transition-state theory on ωB97M-V//r2SCAN+rVV10 predicts that the reaction O-H* + Mo(cht)(CO)3 → O-Mo(CO)3(cht·H)* (Mo(cht)(CO)3 = tricarbonyl(cycloheptatriene)molybdenum) at a full inhibitor layer of trimethoxy(propyl)silane (bound by Si(nPr)(OMe)3 + H* → SiC5H13O2* + CH4O; 2.8 per nm²) on amorphous SiO2 surface with an OH density of 4.1 nm⁻² (surface cell area 1.45 nm², p = 10 Pa) (remark: not checked against measurements; from a constrained structure, not a true saddle; one patch of a glass that a learned potential made; the final products' energy is unknown; the slab has a lower form; with estimated vibrations) has a log10(net TOF / s⁻¹) at 150 °C, without competing reactions of -28.3, a log10(net TOF / s⁻¹) at 250 °C, without competing reactions of -23.2 and a log10(net TOF / s⁻¹) at 350 °C, without competing reactions of -19.7.